Computed values

compound & space group & case & theory & remark & result \\
\hline
gaseous [IrCl(cod)]2 & - & cod: 1,5-cyclooctadiene & PBE0-D3(BJ) & - & permanent dipole moment 2.79 D; calculated frontier orbital energy gap 4.30 eV \\
glassy InGaZnO$_{4}$ & - & reaction Ga-O + CH3OH → Ga-OCH3 + H-O of one molecule with one Ga-O bond, product state at one 1.84 Å bond chosen for a low-energy transition state, attacked Ga bonded to 4 O, leaving O bonded to 3 Ga at 114° and 152° to that bond & r2SCAN+rVV10 & a learned potential made the glass; other bonds change too; the attacked bond doesn't fully break & partial charge of the attacked gallium from Bader analysis 1.93 e; Bader charge on the leaving O atom -1.30 e; q$_{Bader}$(O of the molecule) -1.25 e; partial charge (Bader) on the transferred H 0.63 e \\
polar Pca2_1 Hf$_{0.5}$Zr$_{0.5}$O$_{2}$(111) slab between the (0001) faces of two ruthenium electrodes shorted together & - & 6 cation planes thick, ordered alloy, hcp Ru strained to fit the film, abrupt single-domain model, polarization relative to cubic fluorite, Pt replacing the metal in the top electrode's first plane, P pointing away from the top interface & TASK on r2SCAN+rVV10 geometries & not checked against measurements & top-interface electron barrier change from the unmodified interface 0.60 eV \\
clean Si(001)-2×1, strained by +3.0% in its plane & - & neutral C atom on Si's site, 2.51 nm² supercell & HSE06-D3(BJ)//r2SCAN+rVV10 & a bare dimer is flat rather than buckled in some state; its electronic state is in doubt; its k-points omit Γ, so the gap may be too wide; on this stretched face a flat dimer may be lower & calculated gap of the thin slab with its surface states (with C in the third atomic layer (under a dimer row)) 0.53 eV; highest occupied level of the slab (with C in the third atomic layer (under a dimer row), relative to vacuum) -5.14 eV; lowest unoccupied level of the slab (with C in the third atomic layer (under a dimer row), relative to vacuum) -4.60 eV; calculated gap of the thin slab with its surface states (with C in the fourth atomic layer (between the dimer rows)) 0.50 eV; highest occupied level of the slab (with C in the fourth atomic layer (between the dimer rows), relative to vacuum) -5.17 eV; lowest unoccupied level of the slab (with C in the fourth atomic layer (between the dimer rows), relative to vacuum) -4.67 eV \\
the third transition state in the aqueous cleavage of the Y-O bond of Y(OH)2(H2O)-OSi(OH)3 (a cluster model of a silicate of Y) by HF2⁻ & - & 3 further explicit waters, etchant at 1 mol/L, a path on which the metal first binds the new group; at this point: Y-O breaks & ωB97M-V/SMD//B3LYP-D4 & - & Wiberg bond order between the central Y and the leaving O 0.10; intrinsic atomic orbital partial charge on the central yttrium atom 1.46 e; IAO atomic charge on the departing O atom -1.06 e \\
diamond cubic Si & Fd-3m & Zn on Si's site next to Zn on Si's site, net spin 2 μB at charge 0 and 1 μB at charge -1 & HISS & the spin is unsure; such values missed their lab check & vertical emission energy for radiative electron capture at charge state 0 0.96 eV; E$_{opt}$ (vertical), electron photoionization to the conduction band from charge -1 1.11 eV; vertical transition energy for radiative hole capture, initial charge state -1 0.31 eV; vertical optical transition energy for hole ionization at q = 0 0.46 eV \\
substitutional La on the Cu site in amorphous Cu$_{50}$Zr$_{50}$ & - & averaged over the different sites & PBEsol on r2SCAN geometries & not checked against measurements; a learned potential made the glass & formation energy of the substitutional atom, bulk La and Cu references 1.59 eV \\
2H-WSe2 & P63/mmc & Mo on W's site next to interstitial H, 2H polytype, at the measured lattice, charge +1, atom: Se with 2 W at 2.52 Å and 1 Mo at 2.53 Å, 2.5 Å from the defect & r2SCAN ΔSCF & such values missed their lab check, which had only other elements & Se 3d core-level shift relative to the perfect crystal 0.36 eV; initial-state Se 3d binding-energy shift with respect to the pristine crystal 0.41 eV; screening contribution to the Se 3d binding-energy shift with respect to the pristine crystal -0.05 eV \\
diamond-cubic Ge & Fd-3m & N on Ge's site next to interstitial O, at the measured lattice, charge +1, Cs symmetry, local vibrational mode: the 2nd highest of 5 & HSE06 hybrid DFT & - & harmonic vibrational frequency (64-site supercell, single k-point) 529 1/cm \\
Nb3Al & Pm-3n & free-standing 0.86 nm diameter [110] nanowire, 24 atoms per repeat, as Al6Nb18, 300 K, current along the wire & PBEsol on rescaled r2SCAN geometries & not checked against measurements; functionals differ widely on its moments & ballistic conductance G with a rigid -0.2 eV shift of the Fermi level 1.44 G₀; ballistic conductance G with a rigid -0.1 eV shift of the Fermi level 1.28 G₀; ballistic conductance G with a rigid +0.1 eV shift of the Fermi level 1.11 G₀; ballistic conductance G with a rigid +0.2 eV shift of the Fermi level 0.715 G₀ \\
a-InGaZnO (In:Ga:Zn = 2:1:1) & - & nearest metal to an H on metal at an O vacancy holding one H (charge +1) & HSE06 ΔSCF on r2SCAN geometries & not checked against measurements; a learned potential made the glass & dispersion (1 s.d.) of gallium 2p core-level shifts among the 8 such sites occupied by gallium 0.24 eV \\
vacant O site near the boundary between non-crystalline La$_{2}$O$_{3}$ and non-crystalline SiO$_{2}$ & - & 1.5 Å into the amorphous La2O3 from interface 2, total charge +1, reaction: H in the O vacancy → the vacancy + H on a nearby anion & HSE06 + transition-state theory with a kT/h prefactor & one path at one site in one model; a lower spin state wasn't relaxed; not checked against measurements & base-10 logarithm of the zero-point-corrected forward rate in s⁻¹ at 125 °C -19.9; base-10 logarithm of the zero-point-corrected forward rate in s⁻¹ at 400 °C -6.3; log10(k$_{rev}$/s⁻¹) with zero-point energy correction at 125 °C 7.6; log10(k$_{rev}$/s⁻¹) with zero-point energy correction at 400 °C 10.0 \\
hexagonal La$_{2}$O$_{3}$ & - & aluminum–germanium defect pair (Al$_\text{La}$–Ge$_\text{La}$), charge -1, C1 but nearly Cs symmetry, local vibrational mode: the 3rd highest of 4, mainly a stretch of O-Al & r2SCAN meta-GGA & its lab check passed, but had no case like this & wave number within the harmonic approximation 652 1/cm \\
the reactant complex of the gas-phase ligand exchange MoO2(CH3)Br + Al(CH3)3 → MoO2(CH3)2 + Al(CH3)2Br & - & singlet & r2SCAN-D4//ωB97X-D3(BJ) & not checked against measurements & H(298 K) − ΣH(free reactants, 298 K) -79.2 kJ/mol \\
α-cristobalite SiO$_{2}$(101) slab bearing 4.9 single silanols (≡Si-OH) per square nanometer of surface & - & band of the Si-O stretch of OH bonded to Si and Zn (one mode per cell) at the reacting site before the step Zn-O-H* + HfCl4 → Zn-O-HfCl3* + HCl (earlier: ZnMe2 binds at O-H and loses Me as CH4, then H2O replaces the grafted group's Me with OH, releasing CH4), cell area 1.6 nm² & DFT (PBEsol) & not checked against measurements & IR intensity per cell with the field normal to the surface 26 km/mol \\
W_Hf substitutional defect near the interface of amorphous HfO$_{2}$ on 1L WS$_{2}$ & - & 2.8 Å from interface 1 in a-HfO$_{2}$, coordinated by 6 O & HSE06+D3(BJ) & one site in one model & total spin magnetic moment (q = +2) 0.00 μB; nearest-neighbor distance of the W atom, to O, charge state +2 1.763 Å; IAO charge of the W atom, charge state +2 2.01 e \\